Calculated properties

| compound | functional | remark | result |
|---|---|---|---|
| ferroelectric orthorhombic zirconia (100) on Ruddlesden-Popper Ba2ZrS4 (001) | r2SCAN+rVV10 | - | W_sep 0.926 J/m²; shortest distance across the interface 2.69 angstrom; interface dipole potential 1.61 eV |
| Pnma Ru4Si3(001) on Cc Cu2SnS3(010) | r2SCAN+rVV10 | this method failed a lab check: work of separation | W_sep 2.39 J/m² |
| tetragonal platinum(II) sulfide (100) on trigonal CaZn2As2 (0001) | r2SCAN+rVV10 | - | W_sep 1.44 J/m²; shortest distance across the interface 2.33 angstrom; interface dipole potential 0.561 eV |
| cubic gallium phosphide (110) on trigonal SrMg2As2 (0001) | r2SCAN+rVV10 | - | W_sep 0.801 J/m²; shortest distance across the interface 2.45 angstrom; interface dipole potential 1.50 eV |
| bcc niobium (110) on benitoite-type BaTiSi3O9 (0001) | r2SCAN+rVV10 | this method failed a lab check: work of separation | W_sep 2.25 J/m² |
| cubic zinc selenide (111)A on orthorhombic La3TaO7 (110) | r2SCAN+rVV10 | - | W_sep 1.23 J/m²; shortest distance across the interface 1.92 angstrom; interface dipole potential 2.30 eV |
| tetragonal AlInP2 (100) [zincblende (110)] on orthorhombic strontium metavanadate (001) | r2SCAN+rVV10 | - | W_sep 0.974 J/m²; shortest distance across the interface 1.76 angstrom; interface dipole potential 0.596 eV |
| tetragonal molybdenum disilicide (001) on orthorhombic Y3Ge5 (011) | r2SCAN+rVV10 | - | W_sep 2.05 J/m²; shortest distance across the interface 2.39 angstrom; junction contact potential 0.409 eV |